First-principles data

[PBEsol] N3NbZr2 in Immm, no. 71, (010) face, 4.5 Å film (remark: doubtful): density of states within about 0.2 eV of the Fermi level = 0.474 states/eV per atom
[PBEsol] tricobalt boride (Co3B) in Pnma, no. 62, (001) face, 10.9 Å film: density of states within about 0.2 eV of the Fermi level = 1.052 states/eV per atom, spin polarisation near the Fermi level = -57.18 %, largest spin moment on one atom = 1.552 μB